First-principles data

At the PBEsol level, As3 Ga2 In2 N1 (#6) (+1% biaxial strain parallel to (100), zero out-of-plane strain) shows an energy relative to the unstrained cell of 2.106 meV/atom and a mean in-plane stress, positive in tension of 1.588 GPa. At the MACE-MPA-0 (machine-learned potential) level, Co1 Rh1 (#156) (ε_biax = +1.2% in the (0001) plane) shows an energy relative to the unstrained cell of 5.405 meV/atom and a mean in-plane stress, positive in tension of 5.432 GPa. At the PET-OMat-S (machine-learned potential) level, Br1 Cr1 Mg1 P1 (#25) (+4.5% shear deformation between [010] and [001]) shows an energy relative to the unstrained cell of 2.198 meV/atom and a shear stress of 0.608 GPa. According to PBE, rhombohedral LaGaO3 (#167) (ε_biax = +1.5% in the (0001) plane) has an energy relative to the unstrained cell of 5.852 meV/atom and a mean in-plane stress, positive in tension of 5.021 GPa.